Crystal	Space group	System	Theory	Remark	Result
V_O-2H complex in a-InGaO with In:Ga = 1:1	-	mean over sites	HSE06 + transition-state theory with r²SCAN prefactors	a learned potential made the glass; not checked against measurements	common logarithm of the lowest-barrier rate per second for one of two metal-bound H moving to form a hydroxyl, the other H staying on metal, q = 0, 100 °C -3.2; common logarithm of the lowest-barrier rate per second for one of two metal-bound H moving to form a hydroxyl, the other H staying on metal, q = 0, 250 °C 1.4
a-In–Ga–Zn–O with cation ratio In:Ga:Zn = 4:1:1	-	Ga atom (bonded to 4 O; to 5 O without the defect; 2.17 Å from the defect) at an O vacancy (charge +2; the missing O was bonded to 2 In and 1 Ga; nearest metals Ga at 2.2 Å, In at 2.3 Å, In at 2.4 Å, Zn at 3.0 Å and In at 3.0 Å)	r²SCAN	such values missed their lab check; a learned potential made the glass; includes a lasting rearrangement of the glass	⁷¹Ga quadrupolar coupling constant C_Q -12.1 MHz; asymmetry parameter η of the electric field gradient tensor 0.86
amorphous As2Se3	-	one CO2 molecule, at one cell's lowest site, centred 2.37 Å from the nearest atom of the undisturbed glass, closest contact O to As 2.97 Å	rev-vdW-DF2 on r²SCAN+rVV10 geometries	not checked against measurements; a learned potential made the glass	solution energy E_sol (gas-phase reference, negative = bound) 0.03 eV
the reaction Al(CH3)3* + CuI* → Al(CH3)3I* + Cu* on Al/Cu-terminated η2-CuAl(001) (axes b < c < a)	-	-	optB88-vdW//rev-vdW-DF2	the same calculation in rev-vdW-DF2 missed its lab check; further bonds break past the saddle	ΔE‡ from the separately adsorbed reactants 1.16 eV
a shorted capacitor of polar (Pca21) Hf0.5Zr0.5O2 (001) between RuAl(110) electrodes	-	8 cation planes thick, ordered alloy, CsCl-type RuAl strained to fit the film, abrupt single-domain model, polarization counted from cubic fluorite	spin-polarized r²SCAN+rVV10 on geometries relaxed without spin	the same calculation in r2SCAN+rVV10 missed its lab check; includes any change in the interface's bonding	n-type Schottky barrier for P away from the electrode relative to P toward it -0.05 eV
a-Ga₂O₃	-	reaction Ga-O + HCl → Ga-Cl + H-O of one molecule with one Ga-O bond, at one 1.79 Å bond picked for a low transition state and for a low product, with the attacked Ga bonded to 4 O, and the leaving O to 2 Ga at an angle of 103° to the bond, in the product	r²SCAN+rVV10	a learned potential made the glass; other bonds change too; the molecule falls apart with no barrier; the attacked bond doesn't fully break	net charge on the attacked Ga by Bader partitioning 1.95 e; AIM charge on the departing oxygen atom -1.28 e; q_Bader(Cl of the molecule) -0.67 e; AIM charge on the hydrogen atom being transferred 0.64 e
bond-breaking step CH₃CH₂OH* → CH₂CH₂OH* + hydrogen adatom on iridium (111) with a preadsorbed CH₂CHCH₂ density of 2.9 nm⁻²	-	1.03 nm² cell	RPBE//rev-vdW-DF2	-	reverse Ea relative to isolated adsorbed products 0.80 eV
V_Si-3H complex near the Si₄O₅N₂/Si(001) interface	-	1.0 Å into the Si from interface 1	r²SCAN	one site in one model; one charge is only metastable; the same calculation in HSE06 missed its lab check	Fermi energy relative to the Si VBM at which charge states +2 and +1 are equally stable -1.20 eV; Fermi energy relative to the Si VBM at which charge states 0 and -1 are equally stable 0.79 eV
Ga atom occupying an W site in amorphous W₃₆Si₁₄N₅₀	-	mean over sites	r²SCAN	not checked against measurements; a learned potential made the glass; only 1 site gave a value; sites were chosen for an easy hop of the host's atom	solute–vacancy binding energy for an adjacent W vacancy (positive = attraction) 0.95 eV
a shorted capacitor of polar (Pca21) Hf0.5Zr0.5O2 (111) between Ir(111) electrodes	-	6 cation planes thick, ordered alloy, fcc Ir strained to fit the film, abrupt single-domain model, polarization counted from cubic fluorite, with 1 O added for each outermost cation at its top interface, polarized toward the top interface	RPBE on r²SCAN+rVV10 geometries	the same calculation in HSE06 missed its lab check	conduction-band offset from the electrode Fermi level (P away from the interface) 1.97 eV; EC − EF at the interface that the polarisation points towards 2.82 eV; EF − EV at the interface that the polarisation points away from 2.16 eV; hole barrier Φh at the interface with positive bound polarization charge 1.32 eV
amorphous Ga-Zn oxide (Ga:Zn = 1:5)	-	O atom (bonded to 1 Ga and 3 Zn at 1.95 to 2.02 Å), defect-free, quenched sample 3	LAK on r²SCAN geometries	such values missed their lab check; a learned potential made the glass	C_Q(¹⁷O) -1.34 MHz
single interstitial Ti atom in a-SiO₂	-	charge 0, mean over cells	r²SCAN	not checked against measurements; a learned potential made the glass; may be too low, as a lower state was found; a lower path may be missing; a saddle is unconfirmed	effective migration barrier over 10 Å, measured from the lowest site 2.97 eV
Zn-doped SiGe (F-43m, 7.3×10²⁰ cm⁻³, 3.12% of Si sites substituted)	-	ordered alloy, periodic array of neutral dopants, at the undoped r2SCAN lattice, no spin-orbit coupling	TASK on r²SCAN geometries	not checked against measurements	hole–dopant coupling strength (RMS matrix element × cell volume, Δk = 0.57 Å⁻¹, 0.34 eV from the VBM) 170 eV Å³
rutile SnO₂	-	indium on the tin site (In_{Sn}), net spin 1 μB at charge 0 and 0 μB at charge -1	DD-r²SCAN	-	acceptor ionization energy (0/-) 1.19 eV; E_CBM - E(0/-) 2.80 eV
MgO	-	fluorine on the oxygen site neighboring gallium on the magnesium site (F_{O}–Ga_{Mg}), charge +1, spin 1/2, about C4v symmetry, nucleus: Ga with 5 O at 1.94 to 2.15 Å, part of the defect and with the most spin	r²SCAN on HSE06 geometries	this charge is never the stable one; the isotropic part lacks core polarization; in a test radical the isotropic part was over 25% off the all-electron value	gallium-69 contact hyperfine constant 6282 MHz; axial hyperfine coupling constant b of ⁶⁹Ga (with A∥ = a + 2b) 47.1 MHz
reaction Co(acac)2* → Co(acac)* + acac* on Co/Si-terminated CoSi(100) precovered with 3.8 I per nm²	-	1.56 nm² cell, acac: acetylacetonate	RPBE//rev-vdW-DF2	the surface itself rearranges; the search may have missed a lower arrangement of the layer; a lower path may have been missed; only an estimate, as no saddle converged	energy of the activated complex relative to the reactant in the gas phase 1.40 eV
VSi2	P6222	interstitial H next to a vacancy of V	RPBE + defect scattering theory	not checked against measurements; only the initial slope, as a whole at.% may add far less	Tr(Δρ0)/(3c) (c → 0) 63.5 μΩ cm per at.%
C-doped GaP (F-43m, 3.9×10²⁰ cm⁻³, 1.56% of P sites substituted)	-	periodic array of neutral dopants, at the undoped r2SCAN lattice, no spin-orbit coupling	r²SCAN	not checked against measurements	depth of the Fermi level below the VBM (pristine host, same hole density, compensating jellium) 0.137 eV
the reaction CH3CH(CH3)OH* → CH3CH(CH2)OH* + H* on Ru(0001) precovered with 2.9 tmm per nm²	-	1.02 nm² cell, tmm: trimethylenemethane	r²SCAN+rVV10//rev-vdW-DF2	the same calculation in rev-vdW-DF2 missed its lab check on clean surfaces' barriers; it binds differently on the clean surface	coverage-induced shift of the transition-state energy from its clean-surface value, both relative to the gas phase 1.19 eV
Pd_4 cluster on a 1T-HfS₂ monolayer	-	lowest form found, unreacted with the surface	GGA-PBEsol	the same calculation in r2SCAN+rVV10 missed its lab check	Eb = [n E_adatom/slab − E_cluster/slab − (n − 1) E_slab]/n -0.35 eV; energy cost of splitting off one atom as an isolated adatom -0.63 eV; energy per atom above the bulk-metal reference 0.76 eV; cohesive energy per atom of the adsorbed cluster, including its bonding to the surface, vs. free atoms (positive = bound) 3.69 eV
O_i in a-In-Ga-Zn-O (In:Ga:Zn = 1:3:6)	-	at a site where it rests at charge 0 as a peroxide ion, with O bonded to Zn at 1.92 Å, Zn at 1.95 Å, Zn at 2.24 Å, and O bonded to Zn at 1.98 Å, Zn at 2.10 Å, Fermi level at the conduction band minimum, against ½O2	HSE	a learned potential made the glass; not checked against measurements, and a related check on crystals missed; one site in one model; includes a lasting rearrangement of the glass	E_f (q = -2) -1.67 eV
amorphous In-Ga oxide (In:Ga = 1:5)	-	O atom (neighbours Ga at 1.92 Å (which has 3 O), In at 2.13 Å (6 O); H at 0.982 Å; 0.98 Å from the defect) at an O vacancy with one H 3.1 Å away (charge 0; as a hydroxyl; the missing O was bonded to 1 In and 2 Ga; the metals nearest to the vacant site are Ga at 1.5 Å, Ga at 1.5 Å, Ga at 3.0 Å, In at 3.0 Å and In at 3.4 Å)	r²SCAN	a learned potential made the glass; this form is never the stable one in HSE06	local s spin magnetization inside the PAW sphere 0.006 electrons; α minus β p-electron population in the atom's PAW sphere 0.062 electrons
(100)-oriented molybdenum with 5.1 × 10¹⁴ fluorine atoms/cm² added to its bare surface	-	recoil ejection of F from the surface, kick along the outward normal to the F atom, which has 2 F-Mo bonds to the surface and is outermost, 0.79 nm² cell at 0 K	r²SCAN molecular dynamics	not checked against measurements; r2SCAN probably overstates the slab's magnetism	estimated residual outward kinetic energy of F after escape, for a recoil energy of 8.267 eV 2.46 eV
a-InGaZnO₄ with 6.9 surface OH sites per nm²	-	band of the C-N stretch of NH bonded to C and Si (mixed with the rock of CH3 bonded to C; Si-N stretch of NH bonded to C and Si; one mode per cell) at the reacting site before the step O-H* + O-SiH2(NHtBu)* → (O)2SiH2* + tBuNH2 (earlier: SiH2(NHtBu)2 binds at O-H and loses NHtBu as tBuNH2), 1.2 nm² cell	GGA-PBEsol	not checked against measurements; one small patch, and a learned potential made the glass; rough, from few k-points	IR band intensity per simulation cell (sum over both field directions parallel to the surface) 96 km/mol